First-principles data

## rhombohedral MgGa$_2$SiO$_6$ (R3, rhombohedral)
HLE17 results
effective mass of electrons: 0.37 m_0

## CaCuAs (I41md)
MACE-MPA-0 (machine-learned potential) results
isotropic shear modulus μ (Hill approximation): 33.42 GPa
VRH Young's modulus: 85.42 GPa
C$_{11}$: 108.9 GPa
C$_{12}$: 30.29 GPa
C$_{13}$: 41.69 GPa
C$_{33}$: 138.8 GPa

## Co3Al4 (I4/mmm), +0.75% biaxial strain in the (001) plane
MEAM (force field) results
remark: doubtful: it relaxed to a cell whose proportions differ from the given one's by over 8%
average volume per atom: 13 Å^3/atom

## monoclinic ordered In$_{0.375}$Ga$_{0.5}$Al$_{0.125}$As (Pm, monoclinic)
PET-OMAD-S (machine-learned potential) results
lowest ω$_{opt}$(Γ) (< 0 if imaginary): 32.97 cm^-1

## NiTiO3 (R32), R32 order with 88% unlike pairs
PBEsol+U results
remark: not the ground state
largest on-site spin moment: 1.692 Bohr magnetons
lab value: NiTiO3 (R-3): ordered moment = 2.3 μB (for Ni, neutron diffraction)

## orthorhombic InBi$_2$Se$_4$ (Pbam, orthorhombic), lattice fixed to that of InBi$_2$S$_4$
AM05 results
DOS near E$_F$ (about ±0.4 eV): 0.364 states/eV per atom

## hexagonal ScHfN (P$\bar{6}$m2, hexagonal), at 5 GPa
PET-MAD-S 1.6 (machine-learned potential) results
average volume per atom: 15 Å^3/atom

## tetragonal LuZr$_4$TiGe$_4$ (P4/m, tetragonal)
HISS+SOC results
average volume per atom: 19 Å^3/atom

## triclinic C$_{11}$H$_{15}$CuCl$_2$N$_2$O$_2$ (P1, triclinic), lattice fixed to that of C$_{11}$H$_{15}$AuCl$_2$N$_2$O$_2$
GW (G0W0@r²SCAN) results
calculated direct gap E$_g$,dir: 2.682 eV

## monoclinic BaCoSeSO$_8$ (Cm, monoclinic), parallel spin configuration
LDA results
net magnetization: 0.2 Bohr magnetons per atom

## trigonal Rh$_5$Mn (P$\bar{3}$m1, trigonal)
r²SCAN results
net magnetization: 0.6 Bohr magnetons per atom

## hexagonal CuIn$_6$Sb$_2$ (P$\bar{6}$2m, hexagonal)
PET-OMat-S (machine-learned potential) results
formation enthalpy: 0.0 eV per atom